Computed values

1. MoN (space group Pnma), P migration by the interstitial mechanism, at rest P takes a site of N and pushes that atom out, in the fastest direction, along [001], under 1 bar each of PH3 and H2, as if the solution stayed dilute and no compound formed: r²SCAN+rVV10 + harmonic transition-state theory on rescaled r²SCAN geometries and vibrations (remark: not checked against measurements; the defect's cell may have distorted, which slightly raises its energy; the small cell strains the interstitial, raising its energy; the small cell strains the saddle, raising its energy; one saddle of the network is mostly a move of host atoms, with an assumed prefactor; a lower path may have been missed; reaching this path from the most stable site may cost more) log10 permeability in atoms/(m·s) at 100 °C -81.3, log10 permeability in atoms/(m·s) at 400 °C -34.9, log10 permeability in atoms/(m·s) at 800 °C -13.3
2. SiC (space group F-43m), interstitial O at the C core of the Lomer edge dislocation, Burgers vector 1/2⟨110⟩, line along ⟨110⟩, glide plane (001), core structure: 5/7 ring, one defect per 12.3 Å of line: r²SCAN (remark: the crystal between the cell's cores is strongly sheared) d_NN(O), bulk, q = 0 1.40 Å, Löwdin partial charge of O in the bulk for the 0 charge state -0.58 e, defect-induced volume change upon relaxation in the bulk, charge 0 10.3 Å³
3. Ge(100)-(2×1) with each dimer capped by two H, one per atom, plus 3.1 adsorbed O per nm², 1.28 nm^2 surface supercell: RPBE//r²SCAN+rVV10 (remark: a rebuilt layer, which a real surface needn't reach; r2SCAN+rVV10 missed its lab check on level shifts) shift of the vacuum level from the unmodified surface, relative to the potential deep in the slab 0.17 eV
4. β-phase Si3N4 (0001) surface with areal densities of 6.0 NH2/nm² and 6.0 NH/nm², band of the antisymmetric Si-N stretch of NH bonded to two Si (2 modes per cell) at the reacting site after the step N-H* + HfI4 → N-HfI3* + HI, supercell cross-section 1.5 nm²: PBEsol (remark: such values missed their lab check in r2SCAN+rVV10; the product may have lower forms) harmonic vibrational frequency (intensity-weighted average) 935 cm-1
5. non-crystalline HfO2 layer over a non-crystalline InGa3Zn2O8 underlayer, O atom (bonded to 1 H at 1.00 Å and 3 Ga at 1.97 to 2.20 Å; bonded to the added H; 3.2 Å into the amorphous InGa3Zn2O8 from the interface) at Ti on Ga's site with added H (charge +2; 2.7 Å into the amorphous InGa3Zn2O8 from the interface) in a stack: HSE06 ΔSCF (remark: atoms' shifts narrowly missed their lab check; one small model of the interface; includes a wider rearrangement of the stack) O 1s BE shift vs. the same atom without the defect 1.18 eV
6. GaSb (space group F-43m, No. 216), V_Ga at the Ga core of the 30° Shockley partial dislocation, Burgers vector 1/6⟨112⟩, line along ⟨110⟩, glide plane (111), core structure: glide set, with its core atoms paired along the line, one defect per 17.3 Å of line: dielectric-dependent r²SCAN hybrid on r²SCAN geometries (remark: the same calculation in r2SCAN missed its lab check in Si; includes the potential of a charged line, which depends on the cell; an electronic state is unsure) defect–dislocation interaction energy at E_F = E_g/2 above the VBM, attraction counted as positive, charge -1 at the core and -3 in bulk 1.03 eV
7. amorphous InGaZnO4, Ga atom (with a share of the trapped electrons; neighbours O at 1.85, 1.85 and 2.03 Å; nearest metal Ga at 2.49 Å; 1.55 Å from the defect) at an O vacancy holding one H (charge -1; as H on metal; the missing O was bonded to 2 Ga and 1 Zn; nearest metals Ga at 1.5 Å, Ga at 1.5 Å, Zn at 2.0 Å, Zn at 3.8 Å and In at 3.8 Å): r²SCAN (remark: not checked against measurements; a learned potential made the glass; metals trap two of the electrons, and in HSE06 such forms are almost never as stable as charge +1; without the cell's charged background, about 0.2 eV higher per unit of positive charge; with the core hole its sign may differ) initial-state Ga 1s core-level shift (CLS) from the mean Ga binding energy in the defect-free film -0.12 eV, initial-state Ga 1s core-level binding energy shift relative to the same atom in the defect-free structure -0.04 eV
8. rhombohedral LaAlO3 (space group R-3c), Gd on La's site, in the growth that favours it most, with chemical potentials relative to the elements of -1.08 eV for Gd and -1.12 eV for La: r²SCAN with HSE06 band edges (remark: a lower state may be missing; the guest's 4f shell is frozen; not checked against measurements) E_form at the VBM (q = 0) 0.22 eV, formation energy with the Fermi level at midgap 0.22 eV
9. Au (space group Fm-3m, No. 225), vacancy-trapped nitrogen, equilibrated vacancies, P_N2 = 1 bar, provided no compound phase forms: RPBE on rescaled r²SCAN geometries (remark: not checked against measurements) log10 of the nitrogen solubility (atoms per host atom) at 100 °C -60.5, log10 of the nitrogen solubility (atoms per host atom) at 400 °C -35.0, log10 of the nitrogen solubility (atoms per host atom) at 800 °C -23.1
10. monoclinic ZrO2 (space group P21/c, No. 14), C_O center, O site type: 4 × Zr at mean 2.21 Å, spin polarization 1 μB at q = +1 and 0 μB at q = 0, metastable minimum used for q = +1: DD-r²SCAN + one-dimensional multiphonon theory with HSE06 coupling (remark: one charge is never the lowest (negative U); other routes probably dominate; depends on where the coupling is taken; such values missed their lab check badly, and real capture can be far faster) direct non-radiative multiphonon capture cross-section for electrons at 300 K, defect initially in charge state +1 1.3e-18 cm²
11. fragmentation of adsorbed CH3OH into CH3 and OH adspecies on Al-terminated NiAl(100): harmonic transition-state theory on rev-vdW-DF2 (remark: this method missed its lab check on barriers) log10 k_f(200 °C) in s⁻¹ 5.0, log10 k_f(300 °C) in s⁻¹ 6.7, log10 k_f(400 °C) in s⁻¹ 7.9, 300 °C reverse rate constant per site at unit coverages, log10(k/s⁻¹) -14.2, log10 of the reaction probability per incident gas molecule at 300 °C -0.9
12. TiN(111) capped by a complete NH layer occupying the next N layer's sites, reaction N-H* + WF6 → N-WF5* + HF (first ligand exchange), periodic surface cell, 0.93 nm²: r²SCAN+rVV10 length of the newly formed W-N bond in the product 2.07 Å
13. SiH3SiH2 adsorbed on Si-terminated IrSi(011) (axes b < a < c) precovered with 2.5 CH2CHCH2 per nm², 1.57 nm² cell: RPBE//rev-vdW-DF2 (remark: the same calculation in rev-vdW-DF2 missed its lab check on clean surfaces) ΔE_form (ref. SiH4(g) and H2(g)) -0.38 eV
14. Ni_5/1T-PtSe2 (monolayer), lowest-energy structure found, unreacted with the surface: r²SCAN+rVV10 (remark: this method missed its lab check; rests on an intact structure that is metastable against reacting with the surface; the flat form isn't level) cluster binding energy per atom vs. separated adatoms on the surface (positive = bound) 0.35 eV, E_detach (one atom to an isolated adatom) 0.46 eV, formation energy per atom with respect to bulk metal 1.79 eV, energy released per atom on forming the adsorbed cluster from free gas-phase atoms (positive if exothermic) 3.06 eV, fragmentation energy into adsorbed clusters of 3 and 2 atoms 1.10 eV
15. amorphous In-Ga-Zn oxide (In:Ga:Zn = 1:2:1), O atom (bonded to 1 In and 3 Ga; 4.00 Å from the defect) at interstitial H (charge -1; as H on metal; nearest metals Zn at 1.6 Å, Zn at 1.8 Å, Zn at 2.9 Å, In at 3.3 Å and Ga at 3.5 Å): r²SCAN (remark: not checked against measurements; a learned potential made the glass; usually not the lowest form at this charge; includes a lasting rearrangement of the glass; without the cell's charged background, about 0.2 eV higher per unit of positive charge; with the core hole its sign may differ) initial-state O 1s core-level shift (CLS) from the mean O binding energy in the defect-free film 0.35 eV, initial-state O 1s core-level binding energy shift relative to the same atom in the defect-free structure 0.02 eV
16. amorphous In-Zn-O with In:Zn = 1:2, 48 Zn atoms, quenched, defect-free, sample ID 3: r²SCAN with semicore states (remark: such values missed their lab check; a learned potential made the glass) mean absolute C_Q(⁶⁷Zn) (all sites) 20.8 MHz, average absolute ⁶⁷Zn NQCC (C_Q) across the 39 sites bonded to 4 O atoms 21.3 MHz, average absolute ⁶⁷Zn NQCC (C_Q) across the 8 sites bonded to 5 O atoms 19.3 MHz
17. TaSi2 (space group P6222, No. 180), Cl interstitial migration: r²SCAN+rVV10 on rescaled r²SCAN geometries (remark: not checked against measurements) activation energy for migration in the (001) plane neglecting zero-point energy 0.82 eV, E_m in the (001) plane (incl. r2SCAN ZPE) 0.82 eV
18. the first transition state in the aqueous cleavage of the Si-Si bond of SiF3-SiH2OH (a cluster model of silicon) by water, 3 further explicit waters, in pure water, associative path; at this point: Si-O forms and H transfer: B3LYP-D4/C-PCM length of the Si–Si bond to the leaving group 2.355 Å, absolute value of the imaginary frequency 152 cm-1, forming Si–O bond distance 1.861 Å, angle between the incoming and leaving groups at the reaction center 91 degrees
19. Pt(111) (clean surface), ordered monolayer of the carboxylic acid C12H22O2 (R-COOH → RCOO* + ½ H2, R = undec-10-enyl): rev-vdW-DF2 (remark: this kind of calculation missed its lab check) packing density with the lowest energy per molecule among 3.75, 4.28 and 5 4.28 molecules/nm²
20. gas-phase formation of TiCl2F2 and HCl from TiCl3F and HF by protonolysis: ωB97M-V//ωB97X-D3(BJ) (remark: this method missed its lab check on transition metals' reaction enthalpies) ΔH_rxn at 298 K -29.9 kJ mol⁻¹, Gibbs free energy change for the reaction at 100 °C and 1 bar -32.1 kJ mol⁻¹, Gibbs free energy change for the reaction at 200 °C and 1 bar -32.8 kJ mol⁻¹, Gibbs free energy change for the reaction at 300 °C and 1 bar -33.4 kJ mol⁻¹, Gibbs free energy change for the reaction at 400 °C and 1 bar -34.1 kJ mol⁻¹
21. monoclinic HfO2 (space group P21/c), In on Hf's site next to Sc on Hf's site, charge -1, spin 1/2, about C1 symmetry, nucleus: In with 7 O at 2.10 to 2.40 Å, part of the defect, 2.4 Å from the atom with the most spin: HSE06 (remark: a lower, rearranged state exists; the isotropic part lacks core polarization) smallest-magnitude principal value of the ¹¹⁵In hyperfine tensor -138 MHz, principal ¹¹⁵In hyperfine coupling constant of intermediate magnitude -150 MHz, A(¹¹⁵In) principal value (largest in magnitude) -152 MHz
22. gaseous BH2(OSiMe3), name: (trimethylsiloxy)borane: G0W0@ωB97X-D3(BJ)//ωB97X-D3(BJ) ionisation energy of occupied level 7, counted from the highest, degenerate levels grouped 14.4 eV, ionisation energy of occupied level 8, counted from the highest, degenerate levels grouped 14.7 eV, ionisation energy of occupied level 9, counted from the highest, degenerate levels grouped 14.9 eV, ionisation energy of occupied level 10, counted from the highest, degenerate levels grouped 15.1 eV, ionisation energy of occupied level 11, counted from the highest, degenerate levels grouped 15.9 eV, ionisation energy of occupied level 12, counted from the highest, degenerate levels grouped 18.8 eV
23. an O vacancy with added H and Cl near the interface of Si4O5N2 on Si(001), 0.3 Å into the amorphous Si4O5N2 from interface 1: HSE06 (remark: one site in one model; its depth differs with its charge; not checked against measurements) passivation ΔE referenced to molecular H2 and Cl2, midgap Fermi level of Si, negative if exothermic -1.56 eV, passivation reaction energy (negative if exothermic) from HCl (Fermi level at mid-gap of Si) -0.58 eV
24. H-covered diamond(001)-2×1, neutral Al atom on C's site, periodic surface cell, 1.01 nm²: r²SCAN+rVV10 (remark: includes a rearrangement of the surface) Bader charge of Al in the top atomic layer 2.31 e, Bader charge of the Al atom (in the third atomic layer (under a dimer row)) 2.43 e
25. a-InGaZnO (In:Ga:Zn = 1:4:1) with one O atom replaced by Cl: DD-PBE0 (remark: a learned potential made the glass; not checked against measurements; the sites that gave a value needn't be typical) std. dev. of ΔE_r among sites (O vacancy filling, reactant ½Cl2, charge state 0 to +1, Fermi level at the CB minimum) 0.57 eV, std. dev. of ΔE_r among sites (O vacancy filling, reactant ½Cl2, charge state +2 to +1, Fermi level at the CB minimum) 0.68 eV
26. parallel-plate capacitor of wurtzite-type AlN(0001) with both Pt(111) plates grounded, 8 cation planes thick, fcc Pt strained to fit the film, single domain, with 1/3 O added for each outermost cation at its top interface, polarized toward the top interface, planes counted from the interface that the polarization points away from: r²SCAN+rVV10 (remark: not checked against measurements; an electrode reconstructed; an interface reacted) plane-resolved DOS at E = E_F in cation plane no. 1 0.0070 per eV per cation, plane-resolved DOS at E = E_F in cation plane no. 2 0.0012 per eV per cation, plane-resolved DOS at E = E_F in cation plane no. 3 0.00013 per eV per cation, plane-resolved DOS at E = E_F in cation plane no. 4 1.4e-05 per eV per cation, plane-resolved DOS at E = E_F in cation plane no. 5 1.3e-05 per eV per cation, plane-resolved DOS at E = E_F in cation plane no. 6 8.6e-05 per eV per cation
27. tetragonal SrTiO3 (space group I4/mcm, No. 140), V_O-Al_Ti associate, charge +2, spin 1/2, on the O site with 4 Sr and 2 Ti at a mean 2.49 Å, about C1 symmetry, nucleus: Al with 5 O at 1.78 to 1.85 Å, part of the defect, 1.84 Å from the atom with the most spin: PBEsol on HSE06 geometries (remark: some of the distortion may be the host's own; the isotropic part lacks core polarization) ²⁷Al Fermi contact coupling A_iso -23.6 MHz, b(²⁷Al) = (A_∥ − A_iso)/2 -0.87 MHz
28. geminal-silanol-terminated α-quartz SiO2(0001) (9.7 OH nm⁻²), etch step (*O)2SiCl2 + HCl(g) + H2O(g) → (*O)SiCl3 + *OH + H2O(g) (HCl breaking the Si-O back bond, with H2O as the proton's relay), supercell cross-section 1.44 nm²: RPBE//r²SCAN+rVV10 (remark: r2SCAN+rVV10 missed its lab check on barriers; a lower path may exist; a proton is already shared or passed in the adsorbed state) reaction barrier measured from the adsorbed initial state 2.77 eV
29. the aqueous cleavage of the Ge-Si bond of GeH3-SiH3 (a cluster model of SiGe) by NH2O⁻, 3 further explicit waters, etchant at 1 mol/L, direct path with no adduct: ωB97M-V/SMD//B3LYP-D4 (remark: this method missed its lab check; no saddle was found, so a constrained structure stands in for it) electronic energy of TS1 relative to separated reactants, Ge–O forming and Ge–Si breaking 58.0 kJ mol⁻¹
30. adsorbate-free Co (0001) facet, Co atom (in C11H10Co2O5; bonded to 4 C, and to 4 Co of the surface) of the adsorbed product of the step CCTBA → CO* + C11H10Co2O5* (CCTBA dissociates at its Co-C bond), adsorbed at a surface density of 1.19 × 10¹⁴ per cm²: RPBE ΔSCF on r²SCAN+rVV10 geometries (remark: its lab check passed, but had no case like this; the product may have lower forms; about the mean of a spin-split line; less sure for a transition metal in a compound) Co 2p3/2 CLS relative to the substrate component 0.71 eV
31. Ir at an Ta site in a-Ta2N, unweighted average over sites: r²SCAN (remark: not checked against measurements; a learned potential made the glass; some hops don't start from their lowest state; only 1 site gave a value; sites were chosen for an easy hop of the host's atom) solute–vacancy binding energy for an adjacent Ta vacancy (positive = attraction) 0.88 eV
32. gas-phase DEA pathway of FeCl(CO)3 with FeCl(CO)2⁻ as the ionic fragment and CO as the neutral fragment: CCSD(T)//ωB97X-D3(BJ) (remark: not checked against measurements; some of this molecule's thresholds have a large triples correction; a ground state's spin is unsure) minimum energy thermochemically required for the reaction at 0 K -1.25 eV